Simulation summary

[LAK on r2SCAN geometries] Ga-Zn-O in the amorphous phase (Ga:Zn at. ratio 1:2), Zn atom (bonded to 5 O; to 4 O without the defect; 3.82 Å from the defect) at interstitial H (charge -1; as H on metal; nearest metals Ga at 1.6 Å, Zn at 1.7 Å, Zn at 2.8 Å, Ga at 3.1 Å and Zn at 3.4 Å) (remark: such values missed their lab check; a learned potential made the glass; usually not the lowest form at this charge; includes a lasting rearrangement of the glass): ⁶⁷Zn NMR quadrupolar coupling parameter C_Q = 18.5 MHz
[r2SCAN+rVV10] ZrO₂:Zn (3.12 cat%) in the monoclinic P21/c phase with compensating V_O on 1.56% of sites, in-plane lattice fixed to the polar phase's (001) plane at +2% biaxial strain, most stable orientation of this phase, one Zr₃₁ZnO₆₃ special quasirandom structure (remark: not checked against measurements): theoretical electronic band gap (counting any defect levels) = 4.19 eV
[RPBE//rev-vdW-DF2] SiH3 adsorbed on Si-terminated C54-TiSi2(111) precovered with 1.7 C6H6 per nm², 1.82 nm² cell (remark: the same calculation in rev-vdW-DF2 missed its lab check on clean surfaces; the clean surface's cell may differ in width): E_ads − E_ads(clean surface), positive if weaker = 0.03 eV
[DFT-HSE06] an O vacancy with added H near the interface of SiO2 on the polar faces of 4H-SiC, 5.0 Å into the amorphous SiO2 from interface 1, the Si face, (0001), of 4H-SiC against SiO2 (remark: one site in one model; this method missed its lab check): E(+1/0) − EV in terms of the 4H-SiC valence band edge = 1.74 eV